Calculated properties

r²SCAN gives zirconium titanium nitride (ZrTiN) (space group Pmmn, #59) a bulk modulus of 162 GPa.